First-principles data

the RPA on the rivals' mixture (on r²SCAN's orbitals) predicts that YRh5 (P6/mmm) has an energy relative to the competing phase assemblage in the random-phase approximation of 134 meV/atom.